Computed values

bare Ru(0001), bis(cyclopentadienyl)cobalt adsorbed on a full inhibitor layer of (dimethylamino)trimethylsilane (bound by SiMe3(NMe2) → SiC5H14N* + ½ H2; 1.9 per nm²), 1.57 nm² cell by transition-state theory on r2SCAN+rVV10 (remark: not checked against measurements; with estimated vibrations) → Arrhenius activation energy of molecular desorption (250 °C) 0.52 eV, log10 of the prefactor of molecular desorption in s⁻¹ (250 °C) 16.5, log10 of the rate constant of molecular desorption in s⁻¹ (150 °C) 10.2, log10 of the rate constant of molecular desorption in s⁻¹ (250 °C) 11.4, log10 of the rate constant of molecular desorption in s⁻¹ (350 °C) 12.2
amorphous SiO₂ with 4.1 OH/nm², reaction O-H* + AlH3(NMe3) → O-AlH2(NMe3)* + H2 (AlH3(NMe3) = trihydrido(trimethylamine)aluminium), 1.45 nm² surface unit cell, gas-phase pressure of 10 Pa by transition-state theory on r2SCAN+rVV10 (remark: not checked against measurements; one patch of a glass that a learned potential made; the slab has a lower form) → log10 of the prefactor of desorption of the gaseous product in s⁻¹ (250 °C) 12.5, log10 of the rate constant of desorption of the gaseous product in s⁻¹ (250 °C) 12.7
clean TiN(100), trimethylgallium adsorbed on a full inhibitor layer of aniline (bound by aniline → C6H6N* + ½ H2; 4.5 per nm²), 1.78 nm² surface unit cell, gas-phase pressure of 10 Pa by transition-state theory on optB88-vdW//r2SCAN+rVV10 (remark: not checked against measurements; with estimated vibrations) → log10 of the equilibrium fractional coverage by the intact molecule, ignoring reactions (250 °C) -7.6
amorphous Al₂O₃ with 7.2 OH/nm², reaction [C6H5N]H* + ZnEt2 → [C6H5N]ZnEt* + C2H6 (ZnEt2 = diethylzinc) at a full inhibitor layer of aniline (bound by aniline + OH* → C6H6N* + H2O; 4.5 per nm²), less one molecule per cell,, 1.11 nm² surface unit cell, gas-phase pressure of 10 Pa by transition-state theory on rev-vdW-DF2//r2SCAN+rVV10 (remark: not checked against measurements; an unconfirmed saddle; crowded by its periodic images; one patch of a glass that a learned potential made; the separated products may be too high; the slab has a lower form; with estimated vibrations) → log10 of the net rate per site in s⁻¹, ignoring competing reactions (150 °C) -14.3, log10 of the net rate per site in s⁻¹, ignoring competing reactions (250 °C) -12.0, log10 of the net rate per site in s⁻¹, ignoring competing reactions (350 °C) -10.4
bare Co(0001), reaction Ru(PhEt)(Et-chd) → Ru(PhEt)* + Et-chd* (Ru(PhEt)(Et-chd) = (1-ethyl-1,4-cyclohexadiene)(ethylbenzene)ruthenium), 1.47 nm² cell, gas at 10 Pa by transition-state theory on r2SCAN+rVV10 (remark: this method missed its lab check on sticking probabilities; from a constrained structure, not a true saddle; the adsorbed molecule has a nearly broken bond; with estimated vibrations) → Arrhenius activation energy of the reaction from the adsorbed state (250 °C) 1.09 eV, log10 of the prefactor of the reaction from the adsorbed state in s⁻¹ (250 °C) 14.7, log10 of the rate constant of the reaction from the adsorbed state in s⁻¹ (250 °C) 4.2
hydroxylated monoclinic HfO₂(-111) slab with a terminal OH density of 2.3 nm⁻² and a bridging OH density of 2.3 nm⁻², bis(ethylcyclopentadienyl)ruthenium adsorbed on a full inhibitor layer of aniline (bound by aniline + OH* → C6H6N* + H2O; 4.6 per nm²), less one molecule per cell,, slab cell with a surface area of 1.31 nm² by transition-state theory on HSE06-D3(BJ)//r2SCAN+rVV10 (remark: not checked against measurements; with estimated vibrations) → Arrhenius activation energy of molecular desorption (250 °C) 0.73 eV, log10 of the rate constant of molecular desorption in s⁻¹ (150 °C) 9.6, log10 of the rate constant of molecular desorption in s⁻¹ (250 °C) 11.2, log10 of the rate constant of molecular desorption in s⁻¹ (350 °C) 12.3
bare W(110), reaction Hf(NMe2)4 → C8H23HfN4* + H* (by C-H scission; Hf(NMe2)4 = tetrakis(dimethylamido)hafnium) at a full inhibitor layer of (dimethylamino)dimethyl(3,3,3-trifluoropropyl)silane (bound by SiMe2(C2H4CF3)(NMe2) → SiC6H13NF3* + CH3*; 1.3 per nm²), 1.48 nm² cell by r2SCAN+rVV10 (remark: not checked against measurements; the inhibitors move aside, over an unknown barrier) → reaction energy (from the separated reactants to the adsorbed products) -1.25 eV
amorphous MoO₃ with an OH density of 4.1 nm⁻², as a model of native Mo oxide, tetrakis(dimethylamido)hafnium adsorbed on a full inhibitor layer of butylphosphonic acid (bound by BuPO3H2 + OH* → PC4H10O3* + H2O; 3.4 per nm²), slab cell with a surface area of 1.46 nm² by transition-state theory on HSE06-D3(BJ)//r2SCAN+rVV10 (remark: not checked against measurements; its electronic state is in doubt; one patch of a glass that a learned potential made; with estimated vibrations) → Arrhenius activation energy of molecular desorption (250 °C) 1.02 eV, log10 of the rate constant of molecular desorption in s⁻¹ (150 °C) 8.3, log10 of the rate constant of molecular desorption in s⁻¹ (250 °C) 10.6, log10 of the rate constant of molecular desorption in s⁻¹ (350 °C) 12.2
a-Si₃N₄ with 4.3 F/nm² and 4.3 NH/nm², reaction N-H* + Hf(MeCp)2Me(OMe) → N-Hf(MeCp)2Me* + MeOH (Hf(MeCp)2Me(OMe) = methoxo(methyl)bis(methylcyclopentadienyl)hafnium), 1.16 nm² surface unit cell, gas-phase pressure of 10 Pa by transition-state theory on rev-vdW-DF2//r2SCAN+rVV10 (remark: this method missed its lab check on sticking probabilities; its edge-sharing tetrahedra may be unusually reactive; one patch of a glass that a learned potential made; the slab has a lower form; with estimated vibrations) → Arrhenius activation energy of the reaction from the adsorbed state (250 °C) 1.12 eV, log10 of the rate constant of the reaction from the adsorbed state in s⁻¹ (250 °C) 0.6, log10 of the reverse rate constant in s⁻¹ (250 °C) 6.4, log10 of the reaction probability per collision (250 °C) -10.8
bare Cu(111), reaction HfCp(NMe2)3 → C11H22HfN3* + H* (by C-H scission; HfCp(NMe2)3 = (cyclopentadienyl)tris(dimethylamido)hafnium) at a full inhibitor layer of octylphosphonic acid (bound by OctPO3H2 → PC8H18O3* + ½ H2; 5.4 per nm²), 1.48 nm² cell by optB88-vdW//r2SCAN+rVV10 (remark: not checked against measurements; a surface atom is drawn up, over an unknown barrier; from a constrained structure, not a true saddle; its electronic state is in doubt) → transition-state energy (relative to the separated reactants) 3.57 eV, activation barrier (from the adsorbed state) 4.35 eV, shift of the transition-state energy by the inhibitor (inhibited less uninhibited surface, each at its best site) 4.11 eV
wurtzite CoO(0001) with 5.7 bridging OH per nm² (a model of cobalt's native oxide), carrying the product of Ru(EtCp)2 → C14H17Ru* + H* (by C-H scission, and then H2O leaves to the gas, taking the surface's OH with it), H2 adsorbed, 1.40 nm² surface unit cell, gas-phase pressure of 10 Pa by transition-state theory on optB88-vdW//r2SCAN+rVV10 (remark: not checked against measurements; the precursor's own reaction is doubtful; this method nearly closes the oxide's gap) → log10 of the equilibrium fractional coverage by the intact molecule, ignoring reactions (250 °C) -7.1
Mo(110) (clean surface), MoF6 adsorbed on a full inhibitor layer of aniline (bound by aniline → C6H6N* + ½ H2; 2.6 per nm²), slab cell with a surface area of 1.54 nm² by transition-state theory on rev-vdW-DF2//r2SCAN+rVV10 (remark: not checked against measurements; each molecule is taken to wait as the bound ion; the adsorbed precursor is ionized, so this holds only at about one per cell; with estimated vibrations) → Arrhenius activation energy of molecular desorption (400 °C) 1.57 eV, log10 of the rate constant of molecular desorption in s⁻¹ (250 °C) 0.2, log10 of the rate constant of molecular desorption in s⁻¹ (400 °C) 3.6, log10 of the rate constant of molecular desorption in s⁻¹ (550 °C) 5.7